| compound | symmetry | case | functional | remark | result |
|---|---|---|---|---|---|
| rhombohedral Ag₃Cu(11-20) surface | R-3m | 5.6 Å film | vdW-DF-cx | - | E_vac − E_F 4.04 eV |
| orthorhombic S₃Sc₂ | Fddd | germanium substitutional on sulfur (site 2 of 2), 1 in 24 | GGA-PBEsol | - | net spin magnetic moment per cell 1.966 μ_B; highest spin moment of any atom 0.582 μ_B |
| orthorhombic Al₅Cu₂Ir₂Ni(010) surface | Amm2 | 6.3 Å film | HSE | doubtful: it includes the strain energy of another functional's geometry | surface energy per unit area 1.50 J m⁻² |
| orthorhombic Ge₂Mn₂Sr | Fmmm | - | SevenNet-l3i5 (machine-learned potential) | doubtful: it relaxed to a cell whose proportions differ from the given one's by over 8% | Voigt–Reuss–Hill shear modulus 31.98 GPa; VRH-averaged elastic modulus E 79.40 GPa; elastic tensor component C11 102.0 GPa; elastic tensor component C12 15.79 GPa; elastic tensor component C13 40.10 GPa; elastic tensor component C33 66.24 GPa |